{"formula": "Mg3In2Ga", "sg": "No. 65", "case": "(010) slab, 20.4 Å thin film", "xc": "LDA", "density of states within about 0.2 eV of the Fermi level [states/eV per atom]": 0.413}
{"formula": "PtGaGe", "sg": "F-43m", "case": "(110) surface, 6.3 Å film", "xc": "optB86b-vdW", "remark": "doubtful", "density of states within about 0.2 eV of the Fermi level [states/eV per atom]": 0.347}